Simulation summary

SnSi3Ge4 [P-43m], neutral vacancy on the Sn sublattice (VSn), 32-atom cell, from the pure elements; TPSS (remark: doubtful: it includes the strain energy of another functional's geometry); formation energy 2.19 eV
AlGaIn2Sb4 [I-42m]; GGA-PBEsol; E_f -0.09 eV/atom
InAgSSe [R3m]; GGA-PBEsol; unit-cell parameter a 3.848 Å; lattice parameter c 19.07 Å; mass per unit volume 6.800 g cm⁻³; mean nearest-neighbor separation 2.706 Å; shortest interatomic distance d_min 2.675 Å
tetragonal TiBaO3 [P4mm], neutral vacancy on the Ba sublattice (VBa), 30-atom cell; GGA-PBEsol (remark: doubtful: the moment doesn't fit the electron count, so bands are partly filled on this k-mesh); net spin magnetic moment per cell 1.067 μB; largest local spin magnetic moment μ_spin 0.093 μB
CdPbSe2 [Pmn21], (1 0 0) face, 8.1 Å film; GGA-PBE; electron affinity 3.95 eV
Cd4Se3S [P-43m]; PET-OMAD-S+D3(BJ) (machine-learned potential); θ_D from the mean sound velocity 174.6 K
MoAl [Cmmm], (0 1 0) face, 8.7 Å film; GGA-PBE (remark: doubtful); average DOS within approximately ±0.2 eV of the Fermi level 0.945 states/eV per atom
SiGe [P-3m1], Ga substituting for Si, 1 in 18; PET-OMat-S (machine-learned potential); energy of substitution 0.13 eV